Computed values

gas-phase reaction CF3 → CF2 + F | CCSD(T)//PBE0-D3(BJ) | bond dissociation enthalpy at 298 K 345.7 kJ/mol